Computed values

Q: What does r2SCAN+rVV10 give for the ligand transfer F* + SiCl2(CH3)2 → Cl* + SiFCl(CH3)2, which hands Cl to the added Al atom (originally bonded to 5 F) on α-AlF3(01-12) with one added AlF3 unit (1.92 nm² cell)?
A: The Bader charge of the reacting Al atom at the transition state is 2.63 e, the Bader charge of the reacting F atom at the transition state is -0.91 e, the Bader charge of the reacting Si atom at the transition state is 2.95 e and the Bader charge of the reacting Cl atom at the transition state is -0.75 e.

Q: What does r2SCAN+rVV10 give for the reaction C10H23OSi* + H* → C10H24OSi at a full inhibitor layer of (dimethylamino)dimethyl(octyl)silane (bound by SiMe2(nOct)(NMe2) + H* → SiC10H23* + C2H7N; 2.7 per nm²) on amorphous Al2O3 with 7.2 OH/nm² (1.11 nm² supercell) (remark: crowded by its periodic images; one patch of a glass that a learned potential made; the slab has a lower form)?
A: The Bader charge of the reacting Al atom at the transition state is 2.60 e and the Bader charge of the reacting H atom at the transition state is 0.62 e.

Task: estimate the r2SCAN+rVV10 result for the reaction AlHMe2 → AlMe2* + H* (dissociative adsorption) on clean Mo(110) (1.12 nm² surface cell).
Answer: Bader charge of the reacting Al atom at the transition state 1.90 e and Bader charge of the reacting H atom at the transition state -0.54 e

Q: What does r2SCAN+rVV10 give for the etch step *AlF + *NH + HF(g) → *AlF-F + *NH-H (HF splitting its H-F bond over AlF and NH) on AlN(10-10) surface with one terminal Al-F bond per top-layer Al and one terminal N-H bond per top-layer N (0.93 nm² surface cell) (remark: charges from the smooth valence density)?
A: The Bader charge of the reacting Al atom at the transition state is 2.47 e, the Bader charge of the reacting N atom at the transition state is -1.99 e, the Bader charge of the reacting F atom at the transition state is -0.81 e and the Bader charge of the reacting H atom at the transition state is 0.59 e.

Task: estimate the r2SCAN+rVV10 result for the reaction O-H* + O-AlMe(OiPr)* → (O)2Al(OiPr)* + CH4 (later ligand exchange; following O-H* + AlMe2(OiPr) → O-AlMe(OiPr)* + CH4; the grafted Al is bonded to one O and one OH of the surface) on amorphous SiO2 with 4.1 OH per nm² (1.45 nm² cell) (remark: one patch of a glass that a learned potential made).
Answer: Bader charge of the reacting Al atom at the transition state 2.55 e and Bader charge of the reacting C atom at the transition state -0.75 e

Task: estimate the r2SCAN+rVV10 result for the reaction Ge (adatom) + Al (top layer) → Ge (top layer) + Al (adatom) (an adatom's exchange into the top layer) on clean (10-10) surface of AlN (1.23 nm² surface cell).
Answer: Bader charge of the reacting Al atom at the transition state 1.28 e and Bader charge of the reacting Ge atom at the transition state 0.73 e

Q: What does r2SCAN+rVV10 give for the reaction N-AlMe2* + NH3 → N-AlMe(NH2)* + CH4 (co-reactant's ligand exchange; following N-H* + AlMe3 → N-AlMe2* + CH4; the grafted Al is bonded to one N and two NH2 of the surface) on β-Si3N4(0001) surface with 6.0 NH2/nm² and 6.0 NH/nm² (1.50 nm² surface cell)?
A: The Bader charge of the reacting Al atom at the transition state is 2.45 e, the Bader charge of the reacting C atom at the transition state is -0.48 e, the Bader charge of the reacting N atom at the transition state is -1.33 e and the Bader charge of the reacting H atom at the transition state is 0.47 e.

Task: estimate the r2SCAN+rVV10 result for the etch step *AlBr + *Br → AlBr2(g) (the Al is an adatom, and takes Br from the terrace) on Br-covered RuAl(110) (1.0 Br/nm² on the terrace) (1.00 nm² surface cell) (remark: its electronic state is in doubt; r2SCAN+rVV10's magnetism here may be an artefact).
Answer: Bader charge of the reacting Al atom at the transition state 1.93 e and Bader charge of the reacting Br atom at the transition state -0.76 e

Q: What does r2SCAN+rVV10 give for the etch step *AlBr + *Br → AlBr2(g) (the Al is an adatom, and takes Br from the terrace) on Br-covered NiAl(110) (1.1 Br/nm² on the terrace) (0.92 nm² surface cell)?
A: The Bader charge of the reacting Al atom at the transition state is 1.78 e and the Bader charge of the reacting Br atom at the transition state is -0.69 e.

Task: estimate the r2SCAN+rVV10 result for the reaction AlCl3 → AlCl2* + Cl* (dissociative adsorption) on clean Ru(0001) (1.01 nm² surface cell).
Answer: Bader charge of the reacting Al atom at the transition state 2.25 e and Bader charge of the reacting Cl atom at the transition state -0.67 e

Task: estimate the r2SCAN+rVV10 result for the ligand transfer F* + TiCl4 → Cl* + TiFCl3, which hands Cl to a top Al atom (originally bonded to 4 F and 2 O) on amorphous AlOF (1.39 nm² cell) (remark: one site of one small amorphous model; the starting site has a lower form).
Answer: Bader charge of the reacting Al atom at the transition state 2.61 e, Bader charge of the reacting F atom at the transition state -0.84 e, Bader charge of the reacting Ti atom at the transition state 2.14 e and Bader charge of the reacting Cl atom at the transition state -0.81 e